a shorted capacitor of polar (Pca21) HfO2 (001) between Mo(110) electrodes, 8 cation planes thick, bcc Mo strained to fit the film, abrupt single-domain model, polarization counted from cubic fluorite, with 1/2 O added for each outermost cation at its top interface, polarized away from the top interface / RPBE on r2SCAN+rVV10 geometries (remark: not checked against measurements) / change in the top electron barrier on going from the stoichiometric to the off-stoichiometric interface: -0.16 eV